First-principles data

When CaMgSe2 (No. 166) is calculated with r2SCAN+rVV10, the atomic volume is 22.9 Å³ per atom.
When Bi2B9S9 (No. 2) is calculated with r2SCAN+rVV10, the formation energy from the elements is -0.41 eV per atom.
We ran DFT (r2SCAN) on Y10TiB16O3 (P-3m1) and found that its mass density is 5.32 g/cc, its energy above the convex hull of competing phases is 20 meV/atom and its N(EF) is 0.31 per eV per atom.
We ran r2SCAN+U on CuFeInO4 (No. 11) and found that its bulk modulus B is 169 GPa.